Computed values

Formula & Case & Theory & Remark & Infrared intensity per cell, sum of the two in-plane polarizations [km/mol] \\
\hline
H-terminated Si(100)-(2×1) (one H per dimer atom) & band of the skeletal bend at Si bonded to C, two O and Si (mixed with the skeletal bend at Si bonded to four Si; the higher in wavenumber of 2 such; one mode per cell) at the reacting site after the step Si-H* + Si(nPr)(OMe)3 → Si-Si(nPr)(OMe)2* + MeOH, cell area 1.2 nm² & DFT-PBEsol & not checked against measurements; the product may have lower forms; rough, from few k-points & 18 \\